## SiOCH model surface of methylated a-SiO2 (2.8 Si-CH3/nm², 1.4 OH/nm²), reaction O-H* + Ru(tmm)(CO)3 → O-Ru(CO)3(tmm·H)* (Ru(tmm)(CO)3 = tricarbonyl(trimethylenemethane)ruthenium) at a full inhibitor layer of butyl(dimethylamino)dimethylsilane (bound by SiMe2(nBu)(NMe2) + H* → SiC6H15* + C2H7N; 0.7 per nm²), surface cell area 1.45 nm², p = 10 Pa
transition-state theory on rev-vdW-DF2//r2SCAN+rVV10 results
remark: not checked against measurements; a higher saddle may lie on the way; an unconfirmed saddle; one patch of a glass that a learned potential made; the product can fall back, so it assumes a further step that takes 1 s; the slab may have a lower form; with estimated vibrations
log10 of the net rate per site in s⁻¹ at 150 °C, ignoring competing reactions: -17.7
log10 of the net rate per site in s⁻¹ at 250 °C, ignoring competing reactions: -16.9
log10 of the net rate per site in s⁻¹ at 350 °C, ignoring competing reactions: -16.4

## bare ruthenium(0001), reaction BuNH2 → C4H10N* + H* (by C-H scission; BuNH2 = butylamine), surface cell area 1.01 nm², p = 10 Pa
transition-state theory on rev-vdW-DF2//r2SCAN+rVV10 results
remark: this method missed its lab check on sticking probabilities; assumes that the H is carried off
log10 of the net rate per site in s⁻¹ at 150 °C, ignoring competing reactions: 4.5
log10 of the net rate per site in s⁻¹ at 250 °C, ignoring competing reactions: 4.4
log10 of the net rate per site in s⁻¹ at 350 °C, ignoring competing reactions: 4.4
log10 of the net rate per site in s⁻¹ at 450 °C, ignoring competing reactions: 4.4

## a-Si3N4 surface bearing 4.3 NH2 groups and 4.3 NH groups per nm², reaction [C3H4F3S]* + MoCl5 → Cl* + [C3H4F3S]MoCl4 at a full inhibitor layer of CF3C2H4SH (bound by CF3C2H4SH + NH2* → C3H4SF3* + NH3; 3.4 per nm²), surface cell area 1.16 nm², p = 10 Pa
transition-state theory on rev-vdW-DF2//r2SCAN+rVV10 results
remark: not checked against measurements; an unconfirmed saddle; its edge-sharing tetrahedra may be unusually reactive; one patch of a glass that a learned potential made; the separated products may be too high; the slab has a lower form; with estimated vibrations
log10 of the net rate per site in s⁻¹ at 250 °C, ignoring competing reactions: -10.5
log10 of the net rate per site in s⁻¹ at 400 °C, ignoring competing reactions: -8.6
log10 of the net rate per site in s⁻¹ at 550 °C, ignoring competing reactions: -7.4